Calculations on rock-salt ZrN(001) (thickness t = 6.8 Å) with r2SCAN+rVV10 yield a work function of 2.16 eV. Experimentally, ZrN (Fm-3m) has a work function of 3.9 eV.
Calculations on monoclinic Ga2O3(100) (thickness t = 6.1 Å) with rSCAN yield an ionization potential of 7.52 eV.
With MS2, we obtain for a substitutional Y impurity at the Ca site in orthorhombic CaH2 (substituted fraction x = 1/8) (remark: doubtful: it includes the strain energy of another functional's geometry) a substitution energy of 0.59 eV.
With PBE+D3, we obtain for GaAl2N3(11-20) in P3m1 (thickness t = 4.7 Å) an electron affinity of 3.74 eV.